1. Ca2Ga3Ge [Pmm2, No. 25]: r2SCAN, for the best-conducting or the mean polarisation interband onset energy (interband ε₂ = 1, best-conducting or average polarisation) 0.62 eV
2. Nd2Zn2Ga3 [Cmcm, No. 63]: anisotropic Eliashberg theory in r2SCAN Tc within anisotropic Migdal-Eliashberg theory at the r2SCAN level 0.1 K